Computed values

Crystal & Symmetry & Method & Result \\
\hline
monoclinic Pb$_2$Nb$_2$O$_3$(SeO$_3$)$_4$ & No. 15 & r2SCAN & m$_h$* along b 2.7 m_e; hole eff. mass (2° from c) 8.4 m_e \\
trigonal copper scandium sulfide (CuScS$_2$) & No. 156 & r2SCAN & basal-plane hole effective mass 0.78 m_e; hole effective mass along the c axis 0.88 m_e \\
trigonal cesium lithium rhodium chloride (Cs$_2$LiRhCl$_6$) & No. 164 & r²SCAN+rVV10 & basal-plane hole effective mass 6.9 m_e; hole effective mass along the c axis 3.0 m_e \\
triclinic lithium nickel titanium oxide (Li$_5$Ni$_3$Ti$_2$O$_{10}$) & No. 2 & r²SCAN+U & effective mass of holes at 10° to the b-axis 1.6 m_e; hole effective mass along a direction 23° from [111] 6.0 m_e; hole effective mass along a direction 4° from [10$\bar{1}$] 8.5 m_e \\